According to r2SCAN+rVV10, Im-3m Li(100) on Im-3m Ta(100), fit 3 has an interfacial work of separation of 1.69 J m-2, a shortest interatomic distance across the interface of 2.83 Å and a contact potential difference of -0.882 eV.

According to r2SCAN+rVV10, a TaN(11-20) [P-6m2]/ScAl3N4(010) [wurtzite (11-20)] stack, coincidence cell 2 (remark: this method failed a lab check: work of separation) has an interfacial work of separation of 3.19 J m-2.

According to r2SCAN+rVV10, a Mg3P2O8(011)/Sr3BiN(110) stack has an interfacial work of separation of 0.977 J m-2, a shortest interatomic distance across the interface of 1.97 Å and an interface dipole barrier of 1.22 eV.

At the r2SCAN+rVV10 level, a hexagonal Co(0001)/Pt(111) stack shows an interfacial work of separation of 4.54 J m-2, a shortest interatomic distance across the interface of 2.44 Å and a contact potential difference of -0.628 eV.

According to r2SCAN+rVV10, a TbHg(110)/Bi2Ru2O7(110) stack has an interfacial work of separation of 4.52 J m-2, a shortest interatomic distance across the interface of 2.07 Å and a contact potential difference of -0.982 eV.

At the r2SCAN+rVV10 level, Mo(110) on HfC(001) (rock salt structure) shows an interfacial work of separation of 3.44 J m-2, an adhesion work (no more than twice the surface energy of the metal) of 3.44 J m-2, a Young–Dupré contact angle of 88.8 deg and an interface distance d_int of 1.77 Å.

According to r2SCAN+rVV10, a Lu2O3(110)/NaLuS2(10-11) stack has an interfacial work of separation of 1.13 J m-2, a shortest interatomic distance across the interface of 2.14 Å and an interface dipole barrier of -1.57 eV.

At the r2SCAN+rVV10 level, a Si3Ge(112) [diamond structure (110)]/YPtSb(110) stack shows an interfacial work of separation of 1.85 J m-2, a shortest interatomic distance across the interface of 2.41 Å and an interface dipole barrier of 1.12 eV.

According to r2SCAN+rVV10, an Au(111)/SnSe(100) [Pnma] stack (remark: this method failed a lab check: work of separation) has an interfacial work of separation of 0.913 J m-2.

At the r2SCAN+rVV10 level, a VP(10-10)/ZnTe(110) stack, coincidence cell 2 (remark: this method failed a lab check: work of separation) shows an interfacial work of separation of 0.991 J m-2.

According to r2SCAN+rVV10, P63/mmc Li3P(10-11) on P63/mmc YSF(10-10), fit 2 has an interfacial work of separation of 0.751 J m-2, a shortest interatomic distance across the interface of 1.99 Å and an interface dipole barrier of -1.04 eV.

At the r2SCAN+rVV10 level, a NiAl(110)/MoC(10−10) stack shows an interfacial work of separation of 3.98 J m-2, an adhesion work (no more than twice the surface energy of the metal) of 3.98 J m-2, a Young–Dupré contact angle of 6.70 deg and an interface distance d_int of 1.58 Å.

According to r2SCAN+rVV10, a Sn(100)/La10Si8O3(10-10) stack has an interfacial work of separation of 1.57 J m-2, a shortest interatomic distance across the interface of 2.60 Å and a contact potential difference of 1.71 eV.

According to r2SCAN+rVV10, a HfTe3(001)/TlI(111) stack (remark: this method failed a lab check: work of separation) has an interfacial work of separation of 0.274 J m-2.

At the r2SCAN+rVV10 level, a Cu2SnTe3(010)/Cu(110) stack, coincidence cell 4 shows an interfacial work of separation of 1.58 J m-2, a shortest interatomic distance across the interface of 2.47 Å and a contact potential difference of 0.0411 eV.

At the r2SCAN+rVV10 level, Fm-3m Au(111) on C2/c CaAl4O7(100), fit 2 (remark: this method failed a lab check: work of separation) shows an interfacial work of separation of 0.606 J m-2.

According to r2SCAN+rVV10, Pnma CaZrO3(001) on Pm-3m BaSnO3(110), fit 2 has an interfacial work of separation of 3.08 J m-2, a shortest interatomic distance across the interface of 2.07 Å and an interface dipole barrier of -0.431 eV.

According to r2SCAN+rVV10, an YNiSb(110)/Bi2In4S9(001) stack has an interfacial work of separation of 1.42 J m-2, a shortest interatomic distance across the interface of 2.25 Å and an interface dipole barrier of -0.991 eV.

At the r2SCAN+rVV10 level, a HfIr3(110)/NaScO2(10-14) stack, coincidence cell 2 (remark: this method failed a lab check: work of separation) shows an interfacial work of separation of 1.22 J m-2.

At the r2SCAN+rVV10 level, a TlSbTe2(10-14)/AlInN2(100) [wurtzite (11-20)] stack shows an interfacial work of separation of 0.946 J m-2, a shortest interatomic distance across the interface of 2.11 Å and an interface dipole barrier of 0.321 eV.

According to r2SCAN+rVV10, a NaHoS2(10-14)/Sb2S3(100) stack has an interfacial work of separation of 0.295 J m-2, a shortest interatomic distance across the interface of 2.88 Å and an interface dipole barrier of 0.0778 eV.

At the r2SCAN+rVV10 level, I-43d Y2C3(100) on Pm-3m NbO(100) shows an interfacial work of separation of 2.57 J m-2, a shortest interatomic distance across the interface of 2.06 Å and a contact potential difference of -0.265 eV.

At the r2SCAN+rVV10 level, a SrTe(100)/Mg2Sn(110) stack, coincidence cell 2 shows an interfacial work of separation of 0.424 J m-2, a shortest interatomic distance across the interface of 2.96 Å and an interface dipole barrier of -0.765 eV.

According to r2SCAN+rVV10, a NiO(100)/monoclinic Ga2O3(100) stack, coincidence cell 2 has an interfacial work of separation of 2.28 J m-2, a shortest interatomic distance across the interface of 2.01 Å and an interface dipole barrier of -0.245 eV.

According to r2SCAN+rVV10, Fm-3m CoSi2(111) on P63/mmc BN(0001) (remark: this method failed a lab check: work of separation) has an interfacial work of separation of 0.372 J m-2.

At the r2SCAN+rVV10 level, a RbYS2(10-14)/FeSe2(010) stack shows an interfacial work of separation of 0.474 J m-2, a shortest interatomic distance across the interface of 2.44 Å and an interface dipole barrier of -1.12 eV.

At the r2SCAN+rVV10 level, a Sb2Te3(0001)/cubic C(100) stack, coincidence cell 2 shows an interfacial work of separation of 0.358 J m-2, a shortest interatomic distance across the interface of 2.23 Å and an interface dipole barrier of -0.383 eV.

According to r2SCAN+rVV10, a CoSn2(101)/cubic C(100) stack (remark: this method failed a lab check: work of separation) has an interfacial work of separation of 2.44 J m-2.

According to r2SCAN+rVV10, a NiS(10-11)/Zr3AlN(001) stack has an interfacial work of separation of 3.06 J m-2, a shortest interatomic distance across the interface of 2.26 Å and a contact potential difference of 1.58 eV.

At the r2SCAN+rVV10 level, Pnma GdScO3(001) on F-43m AlAs(110) shows an interfacial work of separation of 2.00 J m-2, a shortest interatomic distance across the interface of 1.83 Å and an interface dipole barrier of -1.56 eV.

At the r2SCAN+rVV10 level, double-layer GeBi2Se4 (remark: this method failed a lab check: work of separation) shows a work of adhesion of 0.303 J m-2.

At the r2SCAN+rVV10 level, F-43m InP(110) on Fm-3m HfO2(110) shows an interfacial work of separation of 0.838 J m-2, a shortest interatomic distance across the interface of 2.07 Å and an interface dipole barrier of 1.56 eV.